Simulation summary

Calculations on a Ga atom (bonded to 4 O; 3.75 Å from the defect) at an O vacancy (charge +2; the missing O was bonded to 3 In; nearest metals In at 2.2 Å, In at 2.3 Å, In at 2.4 Å, Zn at 2.8 Å and Ga at 3.4 Å) in amorphous InGaZnO4 (cooled at 3 K/ps) with LAK on r²SCAN geometries (remark: such values missed their lab check; a learned potential made the glass; includes a lasting rearrangement of the glass) yield a quadrupole coupling C_Q of ⁷¹Ga of 23.1 MHz.